First-principles data

With ωB97M-V//ωB97X-D3(BJ), we obtain for gaseous IrCp(C2Me2)(CO) (name: (2-butyne)(carbonyl)(cyclopentadienyl)iridium) a C 2p contribution to the orbital from which the electron is removed in vertical ionisation of 61 %, an Ir 5d contribution to the orbital from which the electron is removed in vertical ionisation of 25 %, an O 2p contribution to the orbital from which the electron is removed in vertical ionisation of 8 % and a root-mean-square radius of the orbital emptied on vertical ionisation of 2.2 angstrom.